First-principles data

Within r2SCAN+rVV10, ordered Sn<sub>2.25</sub>Si<sub>0.75</sub>O<sub>4</sub> (C222) (-3% isotropic strain within the (001) plane) (remark: doubtful) is found to have a m<sub>e</sub>* of 0.46 m_0.
Within LDA, a 2D sheet of Sn<sub>2</sub>Cd<sub>2</sub>P<sub>2</sub>IBr (remark: doubtful) is found to have an E<sub>vac</sub> − E<sub>CBM</sub> of 4.7 eV.
Within GFN1-xTB (tight binding), β-Ga2O3 (C2/m) (+3% uniaxial strain along [100]) is found to have an energy relative to the unstrained structure of 3.003 meV atom⁻¹ and an applied uniaxial stress (σ > 0 for tension) of 2.741 GPa.
K<sub>2</sub>BiNbO<sub>6</sub> (P4/mmm) was studied in PET-OMat-S (machine-learned potential), where its Hill shear modulus equals 85.77 GPa, its E<sub>Hill</sub> equals 204.3 GPa, its c<sub>11</sub> equals 291.7 GPa, its c<sub>12</sub> equals 31.35 GPa, its c<sub>13</sub> equals 23.43 GPa and its c<sub>33</sub> equals 255.1 GPa.